At the optPBE-vdW level, Ni6Zr7 (R-3m) shows a theoretical band gap of 0.00 eV.
According to r2SCAN+rVV10, boron monoselenide (R3m) has a B0 of 52 GPa.
According to r2SCAN meta-GGA, CoRu3Ta4 (I4/mmm) has an electronic density of states near the Fermi level (within about 0.2 eV) of 0.715 states/eV per atom, a spin polarisation near the Fermi level of -6.87 % and a maximum spin magnetic moment on a single atom of 1.629 Bohr magnetons.
At the HSE06 hybrid DFT level, ordered Ni3Si0.5Ge0.5 (P4/mmm) (-2% uniaxial strain along [100]) shows a theoretical band gap of 0.00 eV.
According to DFT (PBEsol), ordered Hf2Te0.5S0.5 (Amm2) has an electronic density of states near the Fermi level (within about 0.4 eV) of 0.449 states/eV per atom and an energy difference ΔE with respect to the P-6m2 arrangement having 0% dissimilar-atom pairs of 40.98 meV/atom.
At the HSE06+D3 level, C4H10N4Se2 (P-1) (at 4 GPa) shows a theoretical band gap of 3.83 eV.
According to r2SCAN meta-GGA, Ac2FeNaS6 (Fm-3m) has an E_f of -1.41 eV/atom.
At the DFT (PBEsol) level, Mo2N4Na8O3S (P1) (at 2.5 GPa) shows an atomic volume of 15.3 Å3/atom.